| crystal | space group | functional | bulk modulus [GPa] |
|---|---|---|---|
| CaFe2O4-type NaMn2O4 | - | r2SCAN+U | 119 |
| Zn2GaV3O11 | P-1 | DFT-r2SCAN | 137 |